1. fergusonite NbLaO4 (space group C2/c, No. 15), Al dopant on a Nb site, 1 in every 4 substituted: DFT-PBEsol net spin magnetisation per cell 2 μ_B, max. atomic spin moment ms 0.425 μ_B
2. MgVO3 (space group Cmcm), Ge substituting for Mg, 1 in 8: DFT (LDA) net spin magnetisation per cell 8 μ_B, max. atomic spin moment ms 1.141 μ_B
3. orthorhombic InSc2YN4 (space group Cmmm, No. 65), Cd dopant on an In site, 1 in every 6 substituted: DFT (r2SCAN) net spin magnetisation per cell 1 μ_B, max. atomic spin moment ms 0.155 μ_B
4. huntite-type Al3YbB4O12, neutral missing B atom (site 2 of 2), 40-site supercell: SCAN (remark: 4f moments left out) net spin magnetisation per cell 3 μ_B, max. atomic spin moment ms 0.808 μ_B
5. monoclinic SnZnSi2O7 (space group C2/c, No. 15), neutral Zn antisite on the Sn site, 44-site supercell: DFT-PBEsol net spin magnetisation per cell 1.998 μ_B, max. atomic spin moment ms 0.197 μ_B
6. LiScAs2O7 (space group C2), neutral H interstitial, 33-atom cell: mTASK net spin magnetisation per cell 1 μ_B, max. atomic spin moment ms 0.296 μ_B
7. SrSnO3 (space group Imma), Fe substituting for Sn, 1 in 6: DFT (r2SCAN) net spin magnetisation per cell 4 μ_B, max. atomic spin moment ms 3.425 μ_B
8. trigonal SnVMo2S8 (space group P3m1, No. 156), Bi dopant on a Mo site (site 1 of 2), 1 in every 6 substituted: vdW-DF-cx (remark: doubtful) net spin magnetisation per cell 2.329 μ_B
9. orthorhombic MgLi2I4 (space group Cmmm, No. 65), Se dopant on an I site (5-fold site), 1 in every 16 substituted: DFT-PBEsol net spin magnetisation per cell 0.994 μ_B, max. atomic spin moment ms 0.335 μ_B
10. cubic Ni2SiO4 (space group Fd-3m, No. 227), Hf dopant on a Ni site, 1 in every 8 substituted: vdW-DF net spin magnetisation per cell 12 μ_B, max. atomic spin moment ms 1.525 μ_B
11. trigonal ordered MoS1.75Te0.25 (space group P3m1, No. 156), Fe dopant on a Mo site (site 4 of 4), 1 in every 12 substituted: rVV10 (remark: doubtful) net spin magnetisation per cell 0.480 μ_B, max. atomic spin moment ms 0.265 μ_B
12. InMn2GaO6 (space group R3), neutral Ga-on-Mn antisite (site 1 of 2), 40-atom cell: DFT-PBEsol net spin magnetisation per cell 28 μ_B, max. atomic spin moment ms 3.778 μ_B
13. orthorhombic VNiO4 (space group Imma, No. 74), Mo dopant on a vanadium site, 1 in every 6 substituted: DFT (r2SCAN) net spin magnetisation per cell 7 μ_B, max. atomic spin moment ms 1.217 μ_B
14. Sc4InAl2N7 (space group Cm), neutral Sc vacancy (site 4 of 4), 42-atom cell: DFT (r2SCAN) (remark: doubtful: the moment doesn't fit the electron count, so bands are partly filled on this k-mesh) net spin magnetisation per cell 1.179 μ_B, max. atomic spin moment ms 0.487 μ_B
15. Lu2TiSiO7 (space group Cm), N substituting for O (site 3 of 5), 1 in 21: vdW-DF-C09 net spin magnetisation per cell 1 μ_B, max. atomic spin moment ms 0.666 μ_B
16. triclinic ordered Hg0.5Zn0.5C2N2Se2 (space group P1, No. 1), neutral missing N atom, 28-site supercell: DFT (r2SCAN) (remark: doubtful: it relaxed to a cell whose proportions differ from the given one's by over 8%) net spin magnetisation per cell 1 μ_B, max. atomic spin moment ms 0.408 μ_B